r2SCAN with semicore states gives an In atom (bonded to 5 O at 2.13 to 2.20 Å) in amorphous In-Zn oxide (In:Zn = 1:2) (defect-free, quenched sample 6) (remark: such values missed their lab check, which had only other elements; a learned potential made the glass) a quadrupole coupling C_Q of ¹¹⁵In of 274 MHz. r2SCAN with semicore states gives an In atom (bonded to 5 O at 2.09 to 2.25 Å) in amorphous mixed oxide of indium, gallium and zinc in the atomic proportions 2:1:2 (defect-free, melt-quenched sample 6) (remark: such values missed their lab check, which had only other elements; a learned potential made the glass) a quadrupole coupling C_Q of ¹¹⁵In of 176 MHz. LAK on r2SCAN geometries gives an In atom (bonded to 5 O; to 6 O without the defect; 2.40 Å from the defect) at an O vacancy (charge 0; the missing O was bonded to 3 In and 1 Zn; nearest metals In at 2.1 Å, Zn at 2.1 Å, In at 2.1 Å, In at 2.4 Å and In at 3.8 Å) in amorphous oxide of In and Zn in the atomic ratio 5:1 (remark: such values missed their lab check, which had only other elements; a learned potential made the glass; it may ionize in a larger cell) a quadrupole coupling C_Q of ¹¹⁵In of 231 MHz. r2SCAN with semicore states gives an In atom (bonded to 6 O at 2.14 to 2.46 Å) in amorphous mixed oxide of indium, gallium and zinc in the atomic proportions 5:1:3 (defect-free, melt-quenched sample 5) (remark: such values missed their lab check, which had only other elements; a learned potential made the glass) a quadrupole coupling C_Q of ¹¹⁵In of 168 MHz. r2SCAN with semicore states predicts that an In atom (bonded to 5 O at 2.06 to 2.27 Å) in amorphous mixed oxide of indium, gallium and zinc in the atomic proportions 2:3:1 (defect-free, melt-quenched sample 6) (remark: such values missed their lab check, which had only other elements; a learned potential made the glass) has a quadrupole coupling C_Q of ¹¹⁵In of -248 MHz. LAK on r2SCAN geometries gives an In atom (bonded to 5 O; 3.74 Å from the defect) at an O vacancy holding two H (charge 0; as two H on metals; the missing O was bonded to 1 In and 2 Zn; nearest metals Zn at 2.0 Å, In at 2.1 Å, Zn at 2.3 Å, In at 3.4 Å and In at 3.4 Å) in amorphous oxide of In and Zn in the atomic ratio 2:1 (remark: such values missed their lab check, which had only other elements; a learned potential made the glass) a quadrupole coupling C_Q of ¹¹⁵In of -251 MHz. r2SCAN gives an In atom (bonded to 6 O; 3.47 Å from the defect) at an O vacancy holding two H (charge +2; as one H on metal and a hydroxyl; the missing O was bonded to 1 In and 2 Ga; nearest metals Ga at 1.8 Å, Ga at 2.0 Å, In at 2.6 Å, In at 3.3 Å and In at 3.3 Å) in amorphous oxide of In and Ga in the atomic ratio 2:1 (remark: such values missed their lab check, which had only other elements; a learned potential made the glass; includes a lasting rearrangement of the glass) a quadrupole coupling C_Q of ¹¹⁵In of 267 MHz and a field-gradient asymmetry η of 0.60. r2SCAN with semicore states gives an In atom (bonded to 6 O at 2.08 to 2.59 Å) in amorphous mixed oxide of indium, gallium and zinc in the atomic proportions 3:1:1 (defect-free, melt-quenched sample 8) (remark: such values missed their lab check, which had only other elements; a learned potential made the glass) a quadrupole coupling C_Q of ¹¹⁵In of 244 MHz. LAK on r2SCAN geometries predicts that an In atom (bonded to 5 O; 3.41 Å from the defect) at interstitial H (charge -1; as H on metal; nearest metals Zn at 1.6 Å, Zn at 1.9 Å, In at 2.0 Å, Zn at 2.2 Å and In at 3.4 Å) in amorphous mixed oxide of indium, gallium and zinc in the atomic proportions 5:1:6 (remark: such values missed their lab check, which had only other elements; a learned potential made the glass; usually not the lowest form at this charge) has a quadrupole coupling C_Q of ¹¹⁵In of 169 MHz. r2SCAN gives an In atom (with a share of the trapped electrons; neighbours O at 2.15, 2.17 and 2.22 Å; nearest metal In at 2.98 Å; 1.74 Å from the defect) at an O vacancy holding one H (charge -1; as H on metal; the missing O was bonded to 4 In; nearest metals In at 1.7 Å, In at 1.9 Å, In at 2.6 Å, In at 2.6 Å and In at 4.0 Å) in amorphous In-Ga-Zn oxide (In:Ga:Zn = 10:1:1) (remark: such values missed their lab check, which had only other elements; a learned potential made the glass; it may ionize in a larger cell; metals trap two of the electrons, and in HSE06 such forms are almost never as stable as charge +1) a quadrupole coupling C_Q of ¹¹⁵In of -279 MHz and a field-gradient asymmetry η of 0.65. r2SCAN gives an In atom (bonded to 5 O; 3.54 Å from the defect) at interstitial H (charge -1; as a hydroxyl; nearest metals Ga at 2.4 Å, In at 2.4 Å, In at 2.5 Å, In at 2.7 Å and In at 3.5 Å) in amorphous oxide of In and Ga in the atomic ratio 3:1 (remark: such values missed their lab check, which had only other elements; a learned potential made the glass; metals trap two of the electrons, and in HSE06 such forms are almost never as stable as charge +1; includes a lasting rearrangement of the glass) a quadrupole coupling C_Q of ¹¹⁵In of -197 MHz and a field-gradient asymmetry η of 0.86. HSE06 on r2SCAN geometries predicts that an In atom (bonded to 5 O; 3.47 Å from the defect) at interstitial H (charge +1; as a hydroxyl; nearest metals Zn at 2.3 Å, Ga at 2.6 Å, Ga at 2.7 Å, In at 2.9 Å and Zn at 2.9 Å) in amorphous mixed oxide of indium, gallium and zinc in the atomic proportions 1:1:4 (remark: such values missed their lab check, which had only other elements; a learned potential made the glass; the sign means little, as η is near 1) has a quadrupole coupling C_Q of ¹¹⁵In of 106 MHz.